Calculated properties

- (10-16) twin boundary of TaN with the WC structure: PBEsol + Landauer transport (remark: the same calculation in r2SCAN missed its lab check on pure metals' clean boundaries; sensitive to the cell, as the crystal has few channels) specific resistance 148 fΩ m², mean electron reflection probability 82.7 %, Landauer conductance per area 0.005582 ×10¹⁵ S/m²